Within DFT-HSE06, Na3V(BO3)(PO4) in #11 is found to have a sizes of the largest moments within atomic spheres (V) of 1.52 μB.
rubidium silver cadmium fluoride (Rb4AgCd3F12) in #229 was studied in DFT-HSE06, where its sizes of the largest moments within atomic spheres (Ag) equals 0.63 μB and its sizes of the largest moments within atomic spheres (F) equals 0.10 μB.
Within DFT-HSE06, Mn3O2F6 in #2 is found to have a sizes of the largest moments within atomic spheres (Mn) of 3.40 μB.
Within DFT-HSE06, C13H11CuN3O2S in P-1 is found to have a sizes of the largest moments within atomic spheres (Cu) of 0.75 μB.
Within DFT-HSE06, Rb4(O2)Br3 in C2/c is found to have a sizes of the largest moments within atomic spheres (O) of 0.31 μB.
copper cobalt iron fluoride (CuCoFeF6) in #102 was studied in DFT-HSE06, where its sizes of the largest moments within atomic spheres (Fe) equals 3.46 μB, its sizes of the largest moments within atomic spheres (Co) equals 2.62 μB and its sizes of the largest moments within atomic spheres (Cu) equals 0.82 μB.
Within DFT-HSE06, sodium manganese rhodium oxide (Na3MnRh3O8) in #166 is found to have a sizes of the largest moments within atomic spheres (Mn) of 2.75 μB.
Within DFT-HSE06, calcium aluminum titanium oxide (Ca2AlTiO6) in #12 is found to have a sizes of the largest moments within atomic spheres (O) of 0.18 μB.
Within DFT-HSE06, strontium bismuth iridium oxide (Sr2BiIrO6) in #14 is found to have a sizes of the largest moments within atomic spheres (Ir) of 0.91 μB and a sizes of the largest moments within atomic spheres (O) of 0.14 μB.
Within DFT-HSE06, CaCu3Cr2Sb2O12 in Pn-3 is found to have a sizes of the largest moments within atomic spheres (Cr) of 2.45 μB and a sizes of the largest moments within atomic spheres (Cu) of 0.73 μB.
Within DFT-HSE06, Ba3Fe2PtO9 in P63mc is found to have a sizes of the largest moments within atomic spheres (Fe) of 3.86 μB, a sizes of the largest moments within atomic spheres (O) of 0.13 μB and a sizes of the largest moments within atomic spheres (Pt) of 0.11 μB.
Within DFT-HSE06, Ac2FeIrO8 in P-1 is found to have a sizes of the largest moments within atomic spheres (Fe) of 3.15 μB, a sizes of the largest moments within atomic spheres (Ir) of 1.05 μB and a sizes of the largest moments within atomic spheres (O) of 0.35 μB.
Within DFT-HSE06, potassium vanadium oxide (KV4O10) in #8 is found to have a sizes of the largest moments within atomic spheres (V) of 0.38 μB.
Within DFT-HSE06, FeGeF4 in #31 is found to have a sizes of the largest moments within atomic spheres (Fe) of 3.38 μB.
Ti5V(PO4)6 in #1 was studied in DFT-HSE06, where its sizes of the largest moments within atomic spheres (V) equals 1.51 μB and its sizes of the largest moments within atomic spheres (Ti) equals 0.98 μB.
Y6ReO12 in R-3 was studied in DFT-HSE06, where its sizes of the largest moments within atomic spheres (Re) equals 0.47 μB.
SrEuVO2Br2 in I4mm was studied in DFT-HSE06, where its sizes of the largest moments within atomic spheres (Eu) equals 6.82 μB and its sizes of the largest moments within atomic spheres (V) equals 2.12 μB.
Within DFT-HSE06, thallium manganese chromium oxide (TlMnCrO6) in #5 is found to have a sizes of the largest moments within atomic spheres (Mn) of 2.58 μB and a sizes of the largest moments within atomic spheres (Cr) of 1.05 μB.
Within DFT-HSE06, calcium phosphide (Ca5P2) in #15 is found to have a sizes of the largest moments within atomic spheres (Ca) of 0.11 μB.
Within DFT-HSE06, lithium strontium copper fluoride (Li4SrCu3F12) in #204 is found to have a sizes of the largest moments within atomic spheres (Cu) of 0.81 μB.
Within DFT-HSE06, cesium copper oxide (Cs3Cu2O4) in #63 is found to have a sizes of the largest moments within atomic spheres (Cu) of 0.68 μB.
Within DFT-HSE06, Li2WSi2O7 in P-1 is found to have a sizes of the largest moments within atomic spheres (W) of 0.91 μB.
Within DFT-HSE06, Mn2Nb2O7 in C2/m is found to have a sizes of the largest moments within atomic spheres (Mn) of 4.19 μB.
strontium rhodium platinum nitride (Sr2RhPtN) in #123 was studied in DFT-HSE06, where its sizes of the largest moments within atomic spheres (Rh) equals 0.59 μB.
nickel molybdenum fluoride (NiMoF6) in #148 was studied in DFT-HSE06, where its sizes of the largest moments within atomic spheres (Ni) equals 1.76 μB and its sizes of the largest moments within atomic spheres (Mo) equals 1.11 μB.
iron oxide (Fe3O4) in #63 was studied in DFT-HSE06, where its sizes of the largest moments within atomic spheres (Fe) equals 3.94 μB and its sizes of the largest moments within atomic spheres (O) equals 0.23 μB. As measured, Fe3O4 (Fd-3m) has an ordered moment of 3.82 μB (for Fe, A site, polarized neutron diffraction).
Cs2AgBr3Cl in #38 was studied in DFT-HSE06, where its sizes of the largest moments within atomic spheres (Ag) equals 0.32 μB, its sizes of the largest moments within atomic spheres (Br) equals 0.14 μB and its sizes of the largest moments within atomic spheres (Cl) equals 0.11 μB.
Within DFT-HSE06, Ba2NiIrO6 in Fm-3m is found to have a sizes of the largest moments within atomic spheres (Ni) of 1.74 μB, a sizes of the largest moments within atomic spheres (Ir) of 1.22 μB and a sizes of the largest moments within atomic spheres (O) of 0.22 μB.
Within DFT-HSE06, BiMn2Cl8 in P-1 is found to have a sizes of the largest moments within atomic spheres (Mn) of 4.14 μB.
BaYCo2O5 in P1 was studied in DFT-HSE06, where its sizes of the largest moments within atomic spheres (Co) equals 2.84 μB and its sizes of the largest moments within atomic spheres (O) equals 0.28 μB.
Nb2TeS3 in Pm was studied in DFT-HSE06, where its sizes of the largest moments within atomic spheres (Nb) equals 0.52 μB.
Within DFT-HSE06, europium manganese iodide (EuMnI4) in #10 is found to have a sizes of the largest moments within atomic spheres (Eu) of 6.94 μB and a sizes of the largest moments within atomic spheres (Mn) of 4.66 μB.